{"compound": "SnMn3", "space_group": "#225", "method": "DFT-LDA", "remark": "not the ground state", "calculated electronic band gap [eV]": 0.0, "experiment": "SnMn3 (P63/mmc): band gap = 0 eV (a metal, no gap)"}